ordered SnSi1.5Ge0.5C2 (No. 156), +1% uniaxial strain along [11-20], other dimensions held
functional: DFT-PBEsol
remark: without LO-TO splitting
highest optical phonon frequency at Γ: 796 1/cm